Calculations on SiGe (F-43m) with In on 3.7% of the Ge sites (8.7×10²⁰ cm⁻³) (ordered alloy, periodic array of neutral dopants, at the undoped r2SCAN lattice, no spin-orbit coupling) with DFT (r2SCAN) (remark: the same calculation in HSE06 missed its lab check) yield a calculated bandgap shift upon doping, measured between the host-like band edges of -0.162 eV.
With LAK on r2SCAN geometries, we obtain for β-Ga2O3 (C2/m) with 2.78% H occupancy of the O sublattice (N_H = 1.6×10²¹ cm⁻³) (neutral dopant in a periodic supercell, site coordinated by 3 Ga (1 tetrahedral), undoped r2SCAN lattice parameters, C_s site symmetry, without SOC) (remark: the same calculation in HSE06 missed its lab check; another form is close in energy, and other methods may prefer it) a calculated bandgap shift upon doping, measured between the host-like band edges of 0.216 eV.
Calculations on Y-substituted InAs (F-43m, In-site dopant fraction 6.25%, dopant concentration 1.1×10²¹ cm⁻³) (periodic dopant array, charge state q = 0, cell fixed to the undoped r2SCAN+rVV10 lattice, no SOC) with LAK on r2SCAN geometries (remark: the same calculation in HSE06 missed its lab check) yield a calculated bandgap shift upon doping, measured between the host-like band edges of 0.312 eV.
With DFT (r2SCAN), we obtain for 4H-SiC:Al (P63mc, 0.781% of Si sites, [Al] = 3.8×10²⁰ cm⁻³) (periodic supercell, dopant charge state q = 0, h site next to 4 C, undoped r2SCAN cell parameters, site point group 3m, SOC not included) (remark: the same calculation in HSE06 missed its lab check; another form is close in energy, and other methods may prefer it) a calculated bandgap shift upon doping, measured between the host-like band edges of -0.041 eV.
Calculations on InGaZnO4 (R3m) with F on 6.25% of the O sites (3.1×10²¹ cm⁻³) (crystal with Ga and Zn in separate layers, periodic array of neutral dopants, site beside 1 Ga and 3 Zn, at the undoped r2SCAN lattice, site symmetry 3m, no spin-orbit coupling) with HSE06 on r2SCAN geometries (remark: this method missed its lab check; another form is close in energy, and other methods may prefer it) yield a calculated bandgap shift upon doping, measured between the host-like band edges of -0.166 eV.
Calculations on 4H-SiC (P63mc) doped with bismuth to 1.0×10²¹ cm⁻³ (2.08% of the silicon sites) (neutral dopants periodically arranged on quasi-cubic sites (4 C neighbors, symmetry 3m), undoped lattice constants from r2SCAN, SOC omitted) with HSE06 on r2SCAN geometries (remark: not checked against measurements; another form is close in energy, and other methods may prefer it) yield a calculated bandgap shift upon doping, measured between the host-like band edges of -0.083 eV.
With DFT (r2SCAN), we obtain for In2O3 (Ia-3) with Tl on 3.12% of the In sites (9.5×10²⁰ cm⁻³) (periodic array of neutral dopants, site beside 6 O, at the undoped r2SCAN lattice, site symmetry 2, no spin-orbit coupling) (remark: the same calculation in HSE06 missed its lab check; another form is close in energy, and other methods may prefer it; other states lie between the host-like edges) a calculated bandgap shift upon doping, measured between the host-like band edges of -0.075 eV.
Calculations on Bi-doped Si3Ge (P-4m2, 1.5×10²¹ cm⁻³, 12.5% of Ge sites substituted) (long-range-ordered alloy, regularly spaced neutral dopants, constrained to the pristine r2SCAN cell, no SO coupling) with LAK on r2SCAN geometries (remark: the same calculation in HSE06 missed its lab check) yield a calculated bandgap shift upon doping, measured between the host-like band edges of -0.363 eV.
With HSE06 on r2SCAN geometries, we obtain for heavily fluorine-doped ZnO (P63mc, 6.25% of the oxygen replaced, 2.6×10²¹ dopant atoms/cm³) (non-SOC calculation, ordered array of neutral impurities, host at its undoped r2SCAN lattice constants) (remark: this method missed its lab check) a calculated bandgap shift upon doping, measured between the host-like band edges of -0.387 eV.
Calculations on β-Ga2O3 (C2/m) with 8.33% Hf occupancy of the Ga sublattice (N_Hf = 3.2×10²¹ cm⁻³) (ordered array of neutral impurities, 6 nearest-neighbor O, pure host's r2SCAN lattice, spin-orbit coupling neglected) with LAK on r2SCAN geometries (remark: the same calculation in HSE06 missed its lab check) yield a calculated bandgap shift upon doping, measured between the host-like band edges of 0.245 eV.
With HSE06 on r2SCAN geometries, we obtain for 3C-SiC (F-43m) with As on 6.25% of the Si sites (3.0×10²¹ cm⁻³) (periodic array of neutral dopants, at the undoped r2SCAN lattice, no spin-orbit coupling) (remark: this method missed its lab check) a calculated bandgap shift upon doping, measured between the host-like band edges of -0.074 eV.
Calculations on R3m-phase InGaZnO4 doped on the In site at B/(B + In) = 25 at.% (3.1×10²¹ B atoms/cm³) (crystalline, Ga and Zn in distinct layers, ordered neutral dopants, lattice constants fixed at pristine r2SCAN values, dopant site symmetry m, SOC neglected) with HSE06 on r2SCAN geometries (remark: this method missed its lab check; the host is distorted throughout the cell; other states lie between the host-like edges) yield a calculated bandgap shift upon doping, measured between the host-like band edges of 0.179 eV.
Calculations on ZnO (P63mc) with Se on 2.78% of the O sites (1.2×10²¹ cm⁻³) (periodic array of neutral dopants, at the undoped r2SCAN lattice, no spin-orbit coupling) with TASK on r2SCAN geometries (remark: the same calculation in HSE06 missed its lab check) yield a calculated bandgap shift upon doping, measured between the host-like band edges of -0.134 eV.
With TASK on r2SCAN geometries, we obtain for bulk InAs (F-43m) in which 3.12% of the arsenic sites are occupied by carbon (impurity density 5.6×10²⁰ cm⁻³) (periodic dopant array, charge state q = 0, cell fixed to the undoped r2SCAN+rVV10 lattice, no SOC) (remark: the same calculation in HSE06 missed its lab check) a calculated bandgap shift upon doping, measured between the host-like band edges of -0.110 eV.
With DFT (r2SCAN), we obtain for InP (F-43m) with Cd on 6.25% of the In sites (1.2×10²¹ cm⁻³) (periodic array of neutral dopants, at the undoped r2SCAN+rVV10 lattice, no spin-orbit coupling) (remark: the same calculation in HSE06 missed its lab check) a calculated bandgap shift upon doping, measured between the host-like band edges of -0.012 eV.
Calculations on c-Ge (Fd-3m) at a substitutional Ga doping level of 3.4×10²⁰ cm⁻³ (atomic fraction 0.781%) (neutral dopants arranged periodically, fixed undoped r2SCAN cell, without spin-orbit interaction, E_c evaluated at L) with LAK on r2SCAN geometries (remark: the same calculation in HSE06 missed its lab check) yield a calculated bandgap shift upon doping, measured between the host-like band edges of -0.027 eV.
Calculations on SiGe (F-43m) with Tl on 6.25% of the Ge sites (1.5×10²¹ cm⁻³) (ordered alloy, periodic array of neutral dopants, at the undoped r2SCAN lattice, no spin-orbit coupling) with TASK on r2SCAN geometries (remark: the same calculation in HSE06 missed its lab check) yield a calculated bandgap shift upon doping, measured between the host-like band edges of -0.224 eV.
With LAK on r2SCAN geometries, we obtain for Cd-doped GaN (P63mc, 2.08% of Ga sites substituted, 9.2×10²⁰ cm⁻³) (non-SOC calculation, ordered array of neutral impurities, host at its undoped r2SCAN lattice constants) (remark: the same calculation in HSE06 missed its lab check) a calculated bandgap shift upon doping, measured between the host-like band edges of -0.087 eV.
With LAK on r2SCAN geometries, we obtain for 4H-SiC (P63mc) doped with germanium to 1.0×10²¹ cm⁻³ (2.08% of the carbon sites) (neutral dopants periodically arranged on quasi-cubic sites (4 Si neighbors, symmetry 3m), undoped lattice constants from r2SCAN, SOC omitted) (remark: the same calculation in HSE06 missed its lab check; another form is close in energy, and other methods may prefer it; other states lie between the host-like edges) a calculated bandgap shift upon doping, measured between the host-like band edges of -0.354 eV.
Calculations on c-Si (Fd-3m) at a substitutional In doping level of 2.3×10²⁰ cm⁻³ (atomic fraction 0.463%) (non-SOC calculation, ordered array of neutral impurities, host at its undoped r2SCAN lattice constants) with DFT (r2SCAN) (remark: the same calculation in HSE06 missed its lab check) yield a calculated bandgap shift upon doping, measured between the host-like band edges of -0.068 eV.
Calculations on carbon-doped Si3Ge (P-4m2) containing 7.5×10²⁰ cm⁻³ of substitutional C_Ge (6.25% of that sublattice) (long-range-ordered alloy, regularly spaced neutral dopants, constrained to the pristine r2SCAN cell, no SO coupling) with TASK on r2SCAN geometries (remark: the same calculation in HSE06 missed its lab check) yield a calculated bandgap shift upon doping, measured between the host-like band edges of 0.035 eV.
With DFT (r2SCAN), we obtain for c-Ge (Fd-3m) containing 1.4×10²¹ Bi atoms per cm³ on lattice sites (3.12 at.%) (neutral dopants arranged periodically, fixed undoped r2SCAN cell, without spin-orbit interaction, E_c evaluated at L) (remark: the same calculation in HSE06 missed its lab check; the band edge that is followed isn't the host's outermost in this method) a calculated bandgap shift upon doping, measured between the host-like band edges of -0.056 eV.
Calculations on 3C-SiC (F-43m) with Ga on 0.926% of the C sites (4.5×10²⁰ cm⁻³) (periodic array of neutral dopants, at the undoped r2SCAN lattice, no spin-orbit coupling) with LAK on r2SCAN geometries (remark: not checked against measurements) yield a calculated bandgap shift upon doping, measured between the host-like band edges of 0.074 eV.
Calculations on R3m-phase InGaZnO4 doped on the In site at Tl/(Tl + In) = 25 at.% (3.1×10²¹ Tl atoms/cm³) (ordered uncharged dopants in a crystal with separate gallium and zinc layers, r2SCAN-optimized lattice of the undoped material, spin-orbit effects ignored) with LAK on r2SCAN geometries (remark: the same calculation in HSE06 missed its lab check) yield a calculated bandgap shift upon doping, measured between the host-like band edges of -0.284 eV.